Calculated properties

1. CH₃CH₂I* dissociation to CH₃CHI* and H* on the Ir(111) surface with 1.9 preadsorbed EtCp ligands per nm², in-plane cell area 1.61 nm²: harmonic transition-state theory on rev-vdW-DF2 (remark: this method missed its lab check on clean surfaces' barriers; may be too fast, as any rise to the separated fragments isn't counted; a reactant or product has no intact minimum) log10 of the forward rate constant in s⁻¹ (200 °C) 2.6, log10 of the forward rate constant in s⁻¹ (300 °C) 4.3, log10 of the forward rate constant in s⁻¹ (400 °C) 5.5
2. the reaction Ru(dmpd)2* + O* → Ru(dmpd)* + CH3C(CH2)CHC(CH3)CH2O* on Ru(0001) precovered with 5.0 O per nm², 1.59 nm² cell, dmpd: 2,4-dimethylpentadienyl: harmonic transition-state theory on rev-vdW-DF2 (remark: this method missed its lab check on clean surfaces' barriers; the barrier may be far too high, as the path may not begin at the reactant's lowest pose; the path may rise further; only an estimate, as no saddle converged; may be too fast, as any rise to the separated fragments isn't counted) log10 of the forward rate constant in s⁻¹ (200 °C, per site at unit coverages) 3.0, log10 of the forward rate constant in s⁻¹ (300 °C, per site at unit coverages) 5.0, log10 of the forward rate constant in s⁻¹ (400 °C, per site at unit coverages) 6.5